First-principles data

Task: estimate the PBE result for Mg4CuAu3Sn4 (P-43m) (remark: doubtful).
Answer: excess enthalpy over a mechanical mixture of F-43m MgCuSn and F-43m MgAuSn -3.531 meV/atom